Compound, Space group, System, Theory, Remark, Result
La2Ni4P3(100) surface, I-4m2, 5.9 Å film, r²SCAN, -, surface energy 1.52 J/m^2
Mg3Nb6O11, P-3m1, "Re substituting for Nb, 1 in 12", r²SCAN, -, "a-axis length 6.037 angstrom; lattice parameter c 7.443 angstrom; doped-site bond distance d_avg, averaged over the 5 nearest neighbours 2.119 angstrom; relative variation of the volume per atom -0.767 %"
Cu4Zn3Al2, P-3m1, -, HSE, -, density of electronic states g(E) within roughly 0.2 eV on either side of the Fermi level 0.138 states/eV per atom
RhPt2(101) surface, I4_1/amd, 7.6 Å film, r²SCAN+SOC, doubtful: it includes the strain energy of another functional's geometry, surface energy 2.35 J/m^2
Ag3Te(311) surface, Pm-3m, 7.7 Å film, GGA-PBEsol, -, ionization potential 5.04 eV
TaCrP, P-62m, -, rMS-RPBEl, -, magnetization M 0.00 Bohr magnetons per atom
MgLaRh4, F-43m, "neutral vacant Rh site (VRh), 24-atom cell", HSE03, -, density of electronic states g(E) within roughly 0.4 eV on either side of the Fermi level 0.686 states/eV per atom
Sr2As(100) surface, I4/mmm, 9.5 Å film, PBEsol+D3(BJ), -, work function φ 2.36 eV
Ru7Rh5, P-6m2, "Au substituting for Rh (next to 9 Rh and 3 Ru), 20% Au", r²SCAN, -, density of electronic states g(E) within roughly 0.4 eV on either side of the Fermi level 1.011 states/eV per atom
Ti2Ag3AuGa2, P4mm, -, HSE, -, calculated band-gap energy 0.00 eV
Nb7Au, P4/mmm, "neutral B interstitial (B_{i}), 32-atom cell", r²SCAN, -, density of electronic states g(E) within roughly 0.4 eV on either side of the Fermi level 0.821 states/eV per atom
K4HfTi3S8, R-3m, -, r²SCAN, -, V/N 21.0 Å3/atom
Zr3Ru4Ga, R-3m, "Sn substituting for Ga, 1 in 4", GGA-PBEsol, -, ΔE_sub -0.04 eV
NaPS3, P2_1/m, "Cl substitutional on S (ClS) (site 1 of 5), 1 in 24", WC, -, total magnetization of the cell 1 μ_B; largest single-site spin moment (m_max) 0.284 μ_B
Rb2MnI6, Fm-3m, -, HSE, -, formation energy from the elements -1.02 eV/atom
Zr2Ru3NiSi2Ge, Amm2, -, r²SCAN, -, density of electronic states g(E) within roughly 0.4 eV on either side of the Fermi level 0.568 states/eV per atom; arithmetic mean of the Voigt and Reuss shear moduli 71.73 GPa; aggregate Young's modulus Y (VRH) 192.1 GPa; VRH Poisson's ratio 0.339; longitudinal wave velocity of the polycrystalline aggregate 5.986 km s⁻¹; transverse sound velocity vt of the polycrystalline aggregate 2.954 km s⁻¹
In7As2Sb5, C2/m, "Sn substitutional on As (SnAs), 1 in 6", GGA-PBEsol, doubtful: it relaxed to a cell whose proportions differ from the given one's by over 8%, ΔE_sub 0.36 eV
La3B4, Immm, -, HISS, -, density of electronic states g(E) within roughly 0.2 eV on either side of the Fermi level 0.514 states/eV per atom
In3Bi2SbS6, Cm, -, r²SCAN+rVV10+SOC, -, me* 0.26 m_e
calcium gallate (CaGa2O4), Fd-3m, "Na substitutional on Ca (NaCa), 1 in 4", r²SCAN, -, ΔE_sub 4.79 eV
Ga3SiCN3, Pm, -, HSE, -, a-axis length 5.136 angstrom; unit-cell edge length b 3.148 angstrom; lattice parameter c 5.458 angstrom
CdBi2PbO6, R3, "P substitutional on O (PO) (site 1 of 2), 1 in 24", optPBE-vdW, -, total magnetization of the cell 0.999 μ_B; largest single-site spin moment (m_max) 0.249 μ_B
In2Al5GaTe4S4, Cm, -, r²SCAN+D3(BJ), -, formation energy from the elements -0.60 eV/atom
B3N2P, I-4m2, -, PBEsol+D3(BJ), -, calculated band-gap energy 1.21 eV
VMo4(100) surface, C2/m, 12.6 Å film, r²SCAN+SOC, -, density of electronic states g(E) within roughly 0.2 eV on either side of the Fermi level 0.666 states/eV per atom
TeP2O6ClF, P3, -, HSE06+D3, doubtful: two programs disagree under rev-vdW-DF2, lattice parameter c 8.089 angstrom
TaIr, Pmma, "Mg substitutional on Ir (MgIr) (site 1 of 2), 1 in 12", GGA-PBEsol, -, ΔE_sub 2.20 eV
TiVO4, P2_12_12_1, -, BEEF-vdW, -, magnetization M 0.17 Bohr magnetons per atom
Y2CoNi3Si4, P-4m2, -, r²SCAN, -, calculated band-gap energy 0.00 eV
Fe5Co(11-20) surface, P-3m1, 7.9 Å film, vdW-DF2, doubtful: it includes the strain energy of another functional's geometry, surface energy 1.92 J/m^2
HfFe4Pt, F-43m, "Ta substitutional on Hf (TaHf), 1 in 4", rVV10, doubtful: it includes the strain energy of another functional's geometry, ΔE_sub 0.51 eV
AuAgIn(001) surface, P4/nmm, 8.7 Å film, GGA-PBEsol, -, surface energy 1.07 J/m^2